First-principles data

* GaN, S–H defect pair (S(N)–H(i)), charge 0: r2SCAN Bader charge of one Ga atom 0.4 Å from the defect center 1.55 e, 3-atom average of the N net atomic charge (Bader) at 2.0 Å from the defect center -1.61 e, 3-atom average of the Ga net atomic charge (Bader) at 3.1 Å from the defect center 1.62 e, 3-atom average of the Ga net atomic charge (Bader) at 3.5 Å from the defect center 1.55 e, 3-atom average of the N net atomic charge (Bader) at 3.7 Å from the defect center -1.60 e, Bader charge of one Ga atom 4.4 Å from the defect center 1.62 e
* zinc-blende GaAs (F-43m), vacancy of Ga next to interstitial H, charge -2, atom: Ga with 4 As at 2.41 to 2.49 Å, 3.9 Å from the defect: r2SCAN ground-state partial charge on gallium from Bader analysis 0.63 e, shift in the QTAIM atomic charge of Ga from its value in the defect-free crystal -0.04 e